Within DFT (PBEsol), tetragonal HfTiNbCu (P4mm) (using the HfTiNbAu cell parameters) is found to have a resistivity at 300 K of 48 μΩ cm.

monoclinic Si₂AsN₃ (P2₁) was studied in AFQMC, where its cohesive energy equals 4.645 eV/atom.

rhombohedral BaSe₂O₆ (R3) was studied in optB86b-vdW (remark: doubtful), where its hole mass (harmonic mean over directions) equals 1.984 m_e.

Within DFT (r2SCAN), hexagonal V₂Nb₃N₅ (P6̄m2) is found to have a volume of 10 Å³ per atom.

Within hybrid DFT (HSE06), orthorhombic Ba₄SiGeO₈ (Pmn2₁) (remark: without LO-TO splitting) is found to have a highest zone-center phonon frequency of 918 cm⁻¹.

Within rVV10, rhombohedral HfTiSnS₆ (R3) is found to have a calculated smallest direct gap of 0.692 eV.

Within hybrid DFT (HSE06), rhombohedral Ag₂PbSnCl₆ (R3) is found to have an elastic constant C13 of 9.92 GPa, an elastic constant C33 of 16.26 GPa, an elastic constant C44 of 3.43 GPa, a Poisson's ratio (Hill average) of 0.406, a longitudinal speed of sound in a polycrystal of 2.096 km/s and a transverse speed of sound in a polycrystal of 0.835 km/s.

Within PET-OMAD-S (machine-learned potential), hexagonal BaPd₂Al₃ (P6/mmm) is found to have a bulk modulus of 85 GPa.